Simulation summary

The (010) surface of monoclinic GeIn2N4Zn in Pc was studied in r2SCAN+rVV10, where its γ_surf equals 1.55 J/m².